DFT results

[DFT-PBEsol] MgYTl(10-10) slab [P-62m, no. 189], film thickness 19.4 Å: surface energy per unit area = 1.28 J m⁻²
[MS0] PbSnSe2 [P4/nmm], (100) surface, 4.4 Å film (remark: doubtful: it includes the strain energy of another functional's geometry): surface energy per unit area = 0.17 J m⁻²
[PET-OMAD-S (machine-learned potential)] BaMg2Bi2 [I4/mmm], (101) surface, 4.4 Å film: surface energy per unit area = 0.47 J m⁻²
[DFT (r2SCAN)] Hf2AgZn2(100) slab [P4/mbm, no. 127], film thickness 10.0 Å: surface energy per unit area = 2.05 J m⁻²
[r2SCAN+D3(BJ)+SOC] CdHg4SSe4(100) slab [Imm2, no. 44], film thickness 8.6 Å (remark: doubtful: it includes the strain energy of another functional's geometry): surface energy per unit area = 0.33 J m⁻²
[r2SCAN+SOC] PdAu6In2(100) slab [C2/m, no. 12], film thickness 8.9 Å (remark: doubtful: it includes the strain energy of another functional's geometry): surface energy per unit area = 0.92 J m⁻²
[hybrid DFT (HSE06)] In2Ga3P2Sb3 [Cm], (010) surface, 4.2 Å film: surface energy per unit area = 0.40 J m⁻²
[r2SCAN+D3(BJ)-ATM] Mg4PtCu [I422], (100) surface, 12.8 Å film: surface energy per unit area = 1.39 J m⁻²